compound & symmetry & functional & remark & formation energy [eV atom⁻¹] & measured \\
\hline
ordered SrNiSi0.5Ge0.5 & #25 & r²SCAN & doubtful: it includes the strain energy of another functional's geometry & -0.44 & - \\
ordered Sb2S1.5Te1.25Se0.25 & #6 & MACE-MPA-0+D3(BJ) (machine-learned potential) & - & -0.22 & - \\
palladium nickel germanide PdNiGe2 & #11 & MACE-MPA-0 (machine-learned potential) & - & -0.37 & - \\
theta-Al2O3 & - & GGA-PBEsol & doubtful: it includes the strain energy of another functional's geometry & -3.07 & Al2O3 (α, R-3c): formation enthalpy = -400.4 kcal/mol (298.16 K) \\
wulfenite (PbMoO4) & - & r²SCAN & - & -2.02 & formation enthalpy = -1051.9 kJ/mol (wulfenite, 298.15 K) \\
W2MoSiGe5 & #5 & GGA-PBEsol & doubtful: it includes the strain energy of another functional's geometry & -0.09 & - \\
IrPt2NiAl4 intermetallic & #25 & WC & doubtful: it includes the strain energy of another functional's geometry & -0.84 & - \\
Sc3CuRu2 intermetallic & #164 & GGA-PBEsol & doubtful: it includes the strain energy of another functional's geometry & -0.47 & - \\
PbHg2SeTe2 & Cm & GGA-PBEsol & - & -0.20 & - \\
ordered Zr0.5Ti0.5SiO4 & #1 & GGA-PBE & - & -2.91 & - \\
Fe6ZnHgC2 & Fm-3m & GGA-PBE & - & 0.11 & - \\
RuIr & P4/mmm & GGA-PBE & - & -0.03 & - \\